Calculated properties

Compound; Symmetry; Method; λ_dip (reflectance) [nm]; R_min at the reflectivity dip [%]
CaMg3Rh2; P6/mmm; DFT (r2SCAN); 420; 48
Ag5RhLa6; Cmmm; DFT (r2SCAN); 660; 46
GaCa2Si3; Fmmm; DFT (r2SCAN); 530; 23
CuNiSrSi2; I-4m2; DFT (r2SCAN); 530; 33
CaGe; Cmcm; DFT (r2SCAN); 390; 42
InAu6Cu; P4/mmm; DFT (r2SCAN); 520; 50
Zr7Sn; Fm-3m; DFT (r2SCAN); 580; 50
Pd2Ca6Si; P-62m; DFT (r2SCAN); 520; 42
ZnAu5La6; Immm; DFT (r2SCAN); 740; 57
Al2Ir2Y; P4/nmm; DFT (r2SCAN); 540; 51
Sn4PtNi3La2; P-4m2; DFT (r2SCAN); 400; 37
Ta4GaGeC2; P-6m2; DFT (r2SCAN); 460; 44
AuAg3Ba2Sb4; P-4m2; r2SCAN+rVV10; 690; 35
Al2Ga5Mg4; P2/m; DFT (r2SCAN); 440; 77
GaZnSc; P63/mmc; DFT (r2SCAN); 440; 41
ZrVRh6; P4/mmm; DFT (r2SCAN); 410; 61
MgScZr2N4; Imma; DFT (r2SCAN); 650; 2
Ga4Ir2RuLa; R-3m; DFT (r2SCAN); 560; 44
Ti2PtZn2; I4/mmm; DFT (r2SCAN); 460; 45
LaNi2Zn10; Fmmm; DFT (r2SCAN); 620; 62
La6SiP2Se3; C2/m; r2SCAN+rVV10; 620; 21
GaPtLa; P-6m2; DFT (r2SCAN); 520; 40
La5MgAl4; P4/mmm; DFT (r2SCAN); 570; 57
SrRh6SiAs3; P-6m2; DFT (r2SCAN); 570; 50
Ag2LaSi2; I4/mmm; DFT (r2SCAN); 690; 42
BiPd2Ba2; Immm; r2SCAN+rVV10; 730; 37
Au2Ga2Bi; I4/mmm; DFT (r2SCAN); 460; 70
NiLa2Sb4; P-4m2; r2SCAN+rVV10; 460; 36
AuPdSc; Cmcm; DFT (r2SCAN); 560; 39
ZnAgCu; C2/m; DFT (r2SCAN); 440; 49
RhRuScY; F-43m; DFT (r2SCAN); 400; 34
Zn2Ag4La; I4/mmm; DFT (r2SCAN); 680; 62